Computed values

When Pd(Zn) in barium zinc oxide Ba2ZnO3 [C2/c] (1 out of 4) is calculated with DFT-r2SCAN, the ΔE_sub is 3.2 eV.
We ran r2SCAN+SOC on Hf(Zr) in ZrAgCu intermetallic [P-6m2] (1 out of 12) (remark: doubtful: it includes the strain energy of another functional's geometry) and found that its ΔE_sub is 0.2 eV.
We ran DFT-PBEsol on Na(Ta) in L21 AlCo2Ta (1 out of 8) and found that its ΔE_sub is 2.4 eV.
When N(S) (next to 2 Cd and 2 Hg) in cadmium mercury zinc sulfide Cd2HgZnS4 [P-4m2] (1 out of 16) is calculated with DFT-PBEsol, the ΔE_sub is 3.3 eV.
When Zn(Ga) (site 2 of 4) in Al4Ga4As5Sb3 [P3m1] (1 out of 12) is calculated with vdW-DF-cx (remark: doubtful: it includes the strain energy of another functional's geometry), the ΔE_sub is 0.6 eV.
When Hf(Ca) in SrCaAg3 intermetallic [Cmcm] (1 out of 6) is calculated with BEEF-vdW (remark: doubtful: it includes the strain energy of another functional's geometry), the ΔE_sub is 1.8 eV.
When P(Te) in AgSrTeF [P4/nmm] (1 out of 8) is calculated with DFT-r2SCAN, the ΔE_sub is 1.5 eV.
When Bi(Sb) (next to 3 S and 3 Te) in Sb2S2Te [R3m] (1 out of 14) is calculated with LAK (remark: doubtful: it includes the strain energy of another functional's geometry), the ΔE_sub is -2.0 eV.
We ran DFT-PBEsol on Re substituting for W (site 3 of 3) in Ta6W5Al [C2/m] (1 in 10) and found that its ΔE_sub is -0.7 eV.
We ran r2SCAN-L on Pt(Ni) in magnesium nickel oxide Mg2NiO4 [Imma] (1 out of 4) (remark: doubtful: it includes the strain energy of another functional's geometry) and found that its ΔE_sub is 0.5 eV.
When Zn(Nb) in wolframite-type indium niobate (1 out of 4) is calculated with DFT-HSE06, the ΔE_sub is 11.6 eV.
We ran DFT-r2SCAN on Ga(Ge) in hafnium titanium germanide Hf3Ti2Ge3 [P63/mcm] (1 out of 12) and found that its ΔE_sub is 0.5 eV.